rhombohedral CdHg$_2$Zn$_2$S$_5$ (cadmium mercury zinc sulfide) (space group R3m), (11$\bar{2}$0) surface, d$_{slab}$ = 6.0 Å by HSE -> average nearest-neighbor distance 2.387 Å, slab thickness d between the centres of the outermost atoms 4.527 Å, shortest nearest-neighbor distance 2.257 Å
orthorhombic YWN$_3$ (yttrium tungsten nitride) (space group Ama2), (100) surface, d$_{slab}$ = 5.6 Å by HSE -> average nearest-neighbor distance 1.927 Å, slab thickness d between the centres of the outermost atoms 4.019 Å, shortest nearest-neighbor distance 1.747 Å
K$_2$NaZnF$_6$ (potassium sodium zinc fluoride), thin film exposing the (110) face, ≈9 Å thick, F → Cl substitution at the outermost F sites by GGA-PBEsol -> average nearest-neighbor distance 2.175 Å, vertical height h between the lowest and highest atoms 10.16 Å, nearest-neighbor distance between a substituted site and the rest of the film 2.773 Å
KPtF$_6$ (potassium platinum fluoride), thin film exposing the (11$\bar{2}$0) face, ≈7 Å thick, F → N substitution at the outermost F sites by GGA-PBEsol -> average nearest-neighbor distance 1.977 Å, vertical height h between the lowest and highest atoms 6.905 Å, nearest-neighbor distance between a substituted site and the rest of the film 1.763 Å